formula  symmetry  system  functional  remark  result  experiment
MoNb2TiN4  P3m1  +1% equibiaxial strain in (11-20)  r2SCAN meta-GGA  -  near-Fermi-level density of states (DOS, window half-width ≈ 0.2 eV) 0.366 states/eV per atom; strain energy 4.105 meV per atom; direction-averaged in-plane stress σ_ip (positive for tension) 6.566 GPa  -
hexagonal graphite (carbon)  -  -2.4% equibiaxial strain in (0001)  optB88-vdW  -  calculated E_gap 0.00 eV  unstrained C (graphite, P63/mmc): band gap 0.0 eV (0 K)
AlGa3O6  Cm  [010] axis strained uniaxially by +2%  GFN1-xTB (tight binding)  -  strain energy 2.276 meV per atom; axial stress under uniaxial loading (tensile positive) 3.254 GPa  -
CaSe2  I4/mmm  -  GW (G₀W₀@PBE)  -  calculated E_gap 1.09 eV  -
Ga2NAs  P3m1  -  DFT (PBEsol)  -  shear modulus (VRH average) 43.68 GPa; Hill-averaged Young's modulus 113.9 GPa; elastic stiffness constant C11 145.5 GPa; elastic stiffness constant C12 71.78 GPa; elastic stiffness constant C13 60.84 GPa; elastic stiffness constant C33 201.3 GPa  -
Al3As2Sb  I-4m2  -  DFT (PBE)  -  elastic stiffness constant C13 44.05 GPa; elastic stiffness constant C33 91.96 GPa; elastic stiffness constant C44 44.46 GPa; ν_VRH 0.256; empirical Vickers hardness estimate 5.327 GPa; v_L (polycrystal) 5.312 km/s  -
Fe4TeSO12  Cmmm  -  r2SCAN meta-GGA  doubtful: it includes the strain energy of another functional's geometry  E_form -1.17 eV per atom  -
BiCdO2Cl  Cmcm  -  PET-MAD-S 1.6 (machine-learned potential)  without LO-TO splitting  highest Γ-point phonon frequency 572 cm^-1  -
In2GaAlO6  R3  -  SevenNet-l3i5 (machine-learned potential)  without LO-TO splitting  highest Γ-point phonon frequency 636 cm^-1  -
SnSiGe2  R3m  -  DFT (PBEsol)  -  near-Fermi-level density of states (DOS, window half-width ≈ 0.2 eV) 0.065 states/eV per atom  -
ZrHfAl4C5  R3m  -3% biaxial strain parallel to (11-20), zero out-of-plane strain  DFT (PBE)  -  near-Fermi-level density of states (DOS, window half-width ≈ 0.4 eV) 0.155 states/eV per atom; strain energy 32.55 meV per atom; direction-averaged in-plane stress σ_ip (positive for tension) -15.40 GPa  -
SiPbN2F2  Cmmm  -  DFT (PBEsol)  -  calculated E_gap 0.00 eV  -